Simulation summary

formula  case  functional  length of the newly formed Al–O bond in the product [Å]
α-cristobalite SiO2(101) with 4.9 single silanols per nm²  reaction O-H* + Al(OMe)3 → O-Al(OMe)2* + MeOH (first ligand exchange), 1.63 nm² cell  r2SCAN+rVV10  1.72